First-principles data

Q: What does PBEsol give for the (110) surface of Mg2RhAu (Fm-3m) (8.9 Å film)?
A: The DOS within ~0.2 eV of EF is 0.460 states/eV per atom.

Q: What does PBEsol give for the (100) surface of MoCoNi2Si5 (Imm2) (7.6 Å film)?
A: The DOS within ~0.2 eV of EF is 0.498 states/eV per atom.

Q: What does HSE03 give for TiPd₃Zn₂ (P4/mmm)?
A: The DOS within ~0.2 eV of EF is 0.302 states/eV per atom, the electron spin polarization in an energy window around EF is 26.71 % and the maximum local spin moment is 0.761 μB.

Task: estimate the r2SCAN+rVV10 result for the (111) facet of Ni₆Zn₂N (Fm-3m) (4.2-Å-thick slab).
Answer: DOS within ~0.2 eV of EF 0.886 states/eV per atom